First-principles data

Task: estimate the r2SCAN + spin-orbit coupling result for C14H15N5O4 [P-1].
Answer: valence-band spin splitting 0.00 meV, coefficient α of the SOC-induced valence-band spin splitting 0.00 eV Å, conduction band spin-splitting energy 0.00 meV and conduction band spin splitting parameter α_c 0.00 eV Å

Task: estimate the r2SCAN+U result for Ca2MnVO6 [P21/m].
Answer: net spin moment 0.00 μB per atom

Task: estimate the r2SCAN result for SrMg2Ge [P4/nmm].
Answer: ρλ along the worst axis 553 ×10⁻¹⁶ Ω m²

Task: estimate the r2SCAN result for Gd2Mo3O12 [Pba2].
Answer: largest sphere-integrated spin magnetisation 6.86 μB, mean spin splitting ⟨ΔE_s⟩ of the filled bands (topmost 1 eV) 0.003 eV, mean spin splitting ⟨ΔE_s⟩ of the empty bands (lowest 1 eV) 0.003 eV and energy difference E_non-AM − E_AM between the most stable non-altermagnetic and altermagnetic orders 0.0 meV per magnetic atom

Q: What does HSE06 give for NaB3H8 [Pmn21]?
A: The calculated smallest valence-to-conduction band separation at the same k-point is 7.05 eV and the bandgap calculated with spin–orbit coupling (SOC) is 6.94 eV.

Task: estimate the r2SCAN result for Cr21Fe2C6 [Fm-3m].
Answer: V_zz(Fe) 0.00 ×10²¹ V/m², V_zz(C) 0.54 ×10²¹ V/m² and asymmetry parameter η of the C EFG tensor 0.18

Task: estimate the r2SCAN+U result for NiCrV4O12 [P1].
Answer: valence-band hole effective mass at an angle of 9° to c 1.4 m0, hole effective mass m_h* at 17° from the (100) normal 6.7 m0 and hole mass m_h along the reciprocal axis b* 28 m0

Q: What does r2SCAN+rVV10 give for PaOBr3 [C2/m]?
A: The Br 4p orbital occupancy per atom is 5.1 and the occupied Br 4p band centre relative to the VBM is -1.24 eV.

Task: estimate the r2SCAN result for V5W2Mo4 [C2/m].
Answer: unscreened Drude plasma energy 6.13 eV, lowest unscreened intraband plasma energy over electric-field directions 5.59 eV, lowest-energy plasmon 11.40 eV, plasmonic figure of merit −ε′/ε″ at 633 nm 0.06, total solar absorptance of an opaque surface 34 % and luminous transmittance of a 10 nm thick film 16 %

Task: estimate the r2SCAN result for WFe3 [Immm].
Answer: interband ε_2 at 0.5 eV 39, interband ε_2 at 0.75 eV 37, interband ε_2 at 1 eV 37, interband ε_2 at 1.25 eV 34, interband ε_2 at 1.5 eV 32 and interband ε_2 at 2 eV 29

Q: What does r2SCAN give for SmNiGe3 [Cmmm]?
A: The Ge 4p orbital occupancy per atom is 2.8 and the normalized first moment of the occupied Ge 4p projected density of states about E_F is -3.55 eV.

Q: What does r2SCAN give for Y3RhGa3Sn2 [P-62m]?
A: The mean Bader charge on yttrium atoms is 1.59 e, the mean Bader charge on rhodium atoms is -1.32 e, the mean Bader charge on gallium atoms is -0.19 e and the mean Bader charge on tin atoms is -1.45 e.

Task: estimate the r2SCAN result for HfZrTiAg [P4mm].
Answer: interband ε_2 at 3 eV 12 and interband ε_2 at 5 eV 7.4

Task: estimate the r2SCAN result for ScAgGa [P63/mmc].
Answer: formation energy -0.45 eV/atom

Q: What does HSE06 give for K3Gd3P4S16 [C2/c]?
A: The calculated smallest valence-to-conduction band separation at the same k-point is 3.44 eV.

Task: estimate the r2SCAN+U result for NiSn(SO4)2 [C2/m].
Answer: V_zz(Ni) -2.20 ×10²¹ V/m², asymmetry parameter η of the Ni EFG tensor 0.11, Ni quadrupolar coupling magnitude 8.61 MHz, highest nuclear quadrupole resonance frequency of nickel 4.32 MHz, V_zz(Sn) -7.69 ×10²¹ V/m² and asymmetry parameter η of the Sn EFG tensor 0.06

Q: What does r2SCAN give for ordered Mg0.75Zn0.25O [R-3m]?
A: The average volume of magnesium atoms by Bader partitioning is 4.5 Å^3, the average volume of zinc atoms by Bader partitioning is 8.5 Å^3 and the average volume of oxygen atoms by Bader partitioning is 13.3 Å^3.

Task: estimate the r2SCAN result for AgPt3O6 [Cmmm].
Answer: formation energy -0.58 eV/atom

Q: What does r2SCAN give for CaNi5Ge2 [Immm]?
A: The elastic stiffness C11 is 175 GPa, the elastic stiffness C12 is 91.8 GPa, the elastic stiffness C13 is 103 GPa, the elastic stiffness C22 is 266 GPa, the elastic stiffness C23 is 86.2 GPa and the elastic stiffness C33 is 211 GPa.

Task: estimate the r2SCAN result for Li7PaSe6 [R3].
Answer: valence-band separation E_v1 − E_v2 0.00 eV

Task: estimate the r2SCAN result for La3Zn2Si4 [C2/m].
Answer: La 5d contribution to N(E_F) in states per eV per La atom 0.67, La 4f contribution to N(E_F) in states per eV per La atom 0.063, Zn 3d contribution to N(E_F) in states per eV per Zn atom 0.009 and Si 3p contribution to N(E_F) in states per eV per Si atom 0.096

Q: What does r2SCAN give for FeNiPt2 [I4/mmm]?
A: The density of states at the Fermi energy is 0.85 per eV per atom.

Task: estimate the r2SCAN result for Sr3SbO6 [R-3].
Answer: bulk elastic modulus 92 GPa

Task: estimate the r2SCAN result for Ti4Nb4Ir [I4/mmm].
Answer: ρλ along the worst axis 15.8 ×10⁻¹⁶ Ω m²

Task: estimate the r2SCAN result for CaAu4Zn6 [P-6m2] (remark: metallic, and in good metals electrons carry most of the heat).
Answer: B/G ratio 7.23, longitudinal acoustic velocity 3.35 km s⁻¹, transverse sound velocity 1.14 km s⁻¹, average sound speed v_avg 1.30 km s⁻¹, Debye temperature 148 K and amorphous limit of the lattice thermal conductivity 0.46 W/m-K

Q: What does r2SCAN+rVV10 give for Rb2PaBr2Cl4 [I4/mmm]?
A: The formation energy relative to the convex hull is 10 meV/atom, the E_coh is 4.06 eV/atom, the ρ_calc is 3.98 g cm⁻³ and the formation energy with SOC is -2.199 eV/atom.

Task: estimate the r2SCAN result for rubidium metasilicate [P21/c].
Answer: Rb 4p orbital occupancy per atom 6.0, occupied Rb 4p band centre relative to the VBM -9.45 eV, Si 3p orbital occupancy per atom 1.0, occupied Si 3p band centre relative to the VBM -3.72 eV, O 2p orbital occupancy per atom 5.2 and occupied O 2p band centre relative to the VBM -1.88 eV

Q: What does r2SCAN give for La4Ga2Ge5 [P2/m]?
A: The La 5d contribution to N(E_F) in states per eV per La atom is 0.51, the La 4f contribution to N(E_F) in states per eV per La atom is 0.063, the Ga 4s contribution to N(E_F) in states per eV per Ga atom is 0.013, the Ga 4p contribution to N(E_F) in states per eV per Ga atom is 0.15, the Ge 4s contribution to N(E_F) in states per eV per Ge atom is 0.026 and the Ge 4p contribution to N(E_F) in states per eV per Ge atom is 0.17.

Task: estimate the r2SCAN+rVV10 result for Cs2AgTaSe4 [Fddd].
Answer: V_zz(Ta) -3.20 ×10²¹ V/m², asymmetry parameter η of the Ta EFG tensor 0.57, Ta quadrupolar coupling magnitude 245 MHz, highest nuclear quadrupole resonance frequency of tantalum 50.7 MHz, V_zz(Se) 9.77 ×10²¹ V/m² and asymmetry parameter η of the Se EFG tensor 0.40

Q: What does r2SCAN give for La2AlGe6 [C2/m]?
A: The mean Bader charge on lanthanum atoms is 1.43 e, the mean Bader charge on aluminum atoms is 1.55 e and the mean Bader charge on germanium atoms is -0.74 e.

Q: What does r2SCAN give for RbTl4F12 [Im-3m]?
A: The Rb 4p orbital occupancy per atom is 6.0, the normalized first moment of the occupied Rb 4p projected density of states about E_F is -9.71 eV, the Tl 6s orbital occupancy per atom is 0.8, the normalized first moment of the occupied Tl 6s projected density of states about E_F is -6.37 eV, the Tl 6p orbital occupancy per atom is 0.5 and the normalized first moment of the occupied Tl 6p projected density of states about E_F is -5.31 eV.

Q: What does r2SCAN shifted to the HSE06 gap give for Na4SrSi3O9 [R32]?
A: The optical absorption edge at 1 μm⁻¹ (direct transitions only) is 6.26 eV, the calculated E_onset − E_g is 0.21 eV, the optical absorption edge at 10 μm⁻¹ (direct transitions only) is 7.57 eV, the coefficient of direct absorption for 589 nm light is 0.00 per μm and the ideal PCE at 0.5 μm absorber thickness (direct transitions only) is 0.0 %.